Formula & Symmetry & System & Method & Remark & Result \\
\hline
Zn₂ScAs₂ & P3̄m1, #164 & - & SG4 & - & density of states within about 0.4 eV of the Fermi level 0.423 states/eV per atom \\
Zr₂Si & I4/mcm, #140 & cadmium substituting for silicon, x_Cd = 25% & vdW-DF-cx & - & density of states within about 0.4 eV of the Fermi level 0.788 states/eV per atom \\
Zn₆S₃Se₂Te & P3m1, #156 & lithium substituting for zinc (site 4 of 6), substituted fraction x = 1/18 & GGA-PBEsol & doubtful & net spin moment of the cell 0.254 μB; largest spin moment on one atom 0.059 μB \\
TiCuAl6 & P4/mmm & - & GGA-PBEsol & - & density of states within about 0.4 eV of the Fermi level 0.513 states/eV per atom \\
RbLiBr₂ & Immm, #71 & - & r2SCAN+D3(BJ) & - & computed band gap 5.0 eV \\
K₂CuCoH₆ & - & (112̄0)-oriented film, film thickness ~11 Å, plane indexed on the ordered lattice, Cl replacing the outermost H atoms & HSE & - & electron affinity 4.4 eV \\
MgTi₄InN₂(112̄0) surface & P6̄m2, #187 & slab thickness = 7.6 Å & HSE & - & computed band gap 0.0 eV \\
InGaSSe(110) surface & Pmn2₁, #31 & slab thickness = 11.8 Å & LDA & doubtful: the cells may differ in a second way, such as a distortion that only some of them made, so their differences needn't come from the stated change & ionization potential 5.7 eV \\
K₂TeSe₃ & P2₁/c, #14 & - & HSE & - & computed band gap 2.7 eV \\
TiCo₂NiSi₂ & Pmn2₁, #31 & - & GGA-PBEsol & - & density of states within about 0.4 eV of the Fermi level 0.772 states/eV per atom; shear modulus (Hill average) 68.46 GPa; Young's modulus (Hill average) 184.9 GPa; Poisson's ratio (Hill average) 0.351; longitudinal speed of sound in a polycrystal 6.714 km/s; transverse speed of sound in a polycrystal 3.218 km/s \\
Zr₂Ti₃VC₆ & P4/mmm, #123 & niobium substituting for titanium (site 2 of 2), substituted fraction x = 1/12 & r2SCAN+SOC & - & density of states within about 0.4 eV of the Fermi level 0.271 states/eV per atom \\
Pt₄GaSn & P4/mmm, #123 & neutral platinum-on-tin antisite defect, 24-atom simulation cell & HSE & - & density of states within about 0.4 eV of the Fermi level 0.399 states/eV per atom \\
InAlPSb & P3m1, #156 & bismuth substituting for antimony, x_Bi = 25% & BLYP & - & density of states within about 0.4 eV of the Fermi level 0.139 states/eV per atom \\
Tc₂P₃ & - & (100)-oriented film, approximately 10 Å thick, with Sb on the outermost P sites & r²SCAN & - & work function 4.6 eV \\
HfTaS2Se2 & - & Sb substituting for Hf in a sheet, 1 in 6 & r2SCAN+rVV10 & doubtful & work function 5.0 eV \\
TaNb₂MoS₈ & P1, #1 & - & GGA-PBEsol & - & density of states within about 0.4 eV of the Fermi level 0.599 states/eV per atom \\
ZrMnPt₂(100) surface & I4/mmm, #139 & slab thickness = 10.0 Å & mBEEF & - & density of states within about 0.2 eV of the Fermi level 0.651 states/eV per atom; spin polarisation near the Fermi level -17.59 %; largest spin moment on one atom 4.411 μB \\
BiTeSe4 & P-1 & sheet, 2 layers & r2SCAN-L & doubtful: the cells may differ in a second way, such as a distortion that only some of them made, so their differences needn't come from the stated change & density of states within about 0.2 eV of the Fermi level 0.522 states/eV per atom \\
CsY2F7 & Cmmm & neutral F vacancy (site 3 of 3), 40-atom cell, from the pure elements & N12 & doubtful: it includes the strain energy of another functional's geometry & formation energy 6.9 eV \\
SrLa₂Sn₂ & P4/mbm, #127 & - & AM05 & - & lowest optical phonon at the zone centre (negative if imaginary) 22.60 cm⁻¹ \\
Al₅PAsSb₃(112̄0) surface & R3m, #160 & slab thickness = 6.3 Å & HSE & - & mean distance to the nearest neighbour 2.499 Å; distance between the film's outermost nuclei 4.931 Å; shortest distance between two atoms 2.317 Å \\
Pd₃Cu₅ & Cmmm, #65 & neutral copper vacancy (site 2 of 3), supercell of 32 atoms, under copper-rich conditions & MACE-MPA-0 (machine-learned potential) & - & formation energy 1.2 eV \\
Pd₂AuGa₂ & P4/mbm, #127 & - & HSE03+SOC & - & computed band gap 0.0 eV \\
KLiS & P63/mmc & (11-20) surface, 8.3 Å film & HSE & - & electron affinity 1.5 eV \\
Y₃AlN & Cmcm, #63 & - & vdW-DF3-opt2 & - & density of states within about 0.4 eV of the Fermi level 0.752 states/eV per atom \\
Ru3Co & P-6m2 & neutral C interstitial, 36-atom cell & GGA-PBEsol & doubtful & net spin moment of the cell 8.188 μB \\
MnPt₅ & C2/m, #12 & - & r²SCAN & not the ground state & volume 15 Å³ per atom \\
In3TiSn2O6 & C2/m & - & r²SCAN & - & longitudinal speed of sound in a polycrystal 5.191 km/s; transverse speed of sound in a polycrystal 2.551 km/s; elastic Debye temperature 344.4 K \\
RhPdCuAl & F-43m & neutral Cu-on-Al antisite, 32-atom cell & r²SCAN & - & density of states within about 0.4 eV of the Fermi level 0.506 states/eV per atom \\
Al₂S₃ & R3̄, #148 & neutral aluminum vacancy (site 2 of 3), supercell of 70 atoms, under aluminum-rich conditions & AM05 & doubtful: it includes the strain energy of another functional's geometry & formation energy 6.1 eV \\
wolframite-type ZnMoO₄ & - & selenium substituting for molybdenum, substituted fraction x = 1/4 & r²SCAN & - & substitution energy 6.7 eV \\
Y₂BiO₂ & I4/mmm, #139 & palladium substituting for bismuth, substituted fraction x = 1/5 & GGA-PBEsol & - & substitution energy 1.1 eV \\